the transition state of the gas-phase abstraction Ru(cymene)(chd) + OH → Ru(cyclo[C(C(CH3)2)CHCHC(CH3)CHCH])(chd) + H2O, doublet path; chd: 1,3-cyclohexadiene, cymene: p-cymene by ωB97X-D3(BJ) => bond-breaking C···H distance 1.41 Å, Mayer bond order for the C-H bond being cleaved 0.45, d(O–H) of the forming bond 1.24 Å, Mayer bond order of the forming O-H bond 0.46